Simulation summary

compound, symmetry, theory, theoretical band gap [eV]
hexagonal zirconium chloride (ZrCl3), "P6_3/mcm, hexagonal", r2SCAN-L, 0.00